{"formula": "diamond cubic elemental silicon", "case": "interstitial Co atom paired with a substitutional Zn atom (Co_{i}–Zn_{Si}), charge -1, spin 1, about C3v symmetry, nucleus: Si with 3 Si at 2.34 Å, 1 Zn at 2.43 Å and 1 Co at 2.65 Å, 2.65 Å from the atom with the most spin, mean of 3 alike", "xc": "PBEsol on HSE06 geometries", "remark": "the isotropic part lacks core polarization", "²⁹Si isotropic hyperfine coupling constant [MHz]": -34.4, "silicon-29 dipolar hyperfine coupling constant (A∥ − A_iso)/2 [MHz]": -4.67}